{"formula": "(11-20)-oriented CrInO2 surface", "sg": "R-3m, rhombohedral", "case": "thickness t = 9.0 Å", "xc": "HSE06", "electron affinity [eV]": 3.6}
{"formula": "BaLaZnNbO6", "sg": "P1", "case": "neutral O vacancy (site 5 of 6), 40-atom cell, from the pure elements", "xc": "HSE06", "defect formation energy [eV]": 5.4}
{"formula": "NiLiNaKO2", "sg": "I-4m2, tetragonal", "xc": "LDA+U", "net moment [μB per atom]": 0.2}
{"formula": "(110)-oriented ZrScMg surface", "sg": "I4mm, tetragonal", "case": "thickness t = 11.3 Å", "xc": "HSE06", "computed band gap [eV]": 0.0}
{"formula": "Ti2CoIn", "sg": "C2/m", "xc": "LDA", "remark": "doubtful: it includes the strain energy of another functional's geometry", "energy of formation [eV per atom]": -0.3}
{"formula": "MoTa2S5Se", "sg": "Cm, monoclinic", "case": "2D form, 1L", "xc": "rVV10", "energy of formation [eV per atom]": -0.9}
{"formula": "ZnCu6Au5", "sg": "Immm, orthorhombic", "case": "Hg_Au center (site 2 of 3), on 1 of 15 sublattice sites", "xc": "HSE06", "density of states within about 0.4 eV of the Fermi level [states/eV per atom]": 0.235}
{"formula": "V2Zr3C5", "sg": "C2/m, monoclinic", "case": "Vac_Zr⁰ center (site 2 of 2), 30-atom simulation cell, with respect to the elemental phases", "xc": "r2SCAN", "defect formation energy [eV]": 6.7}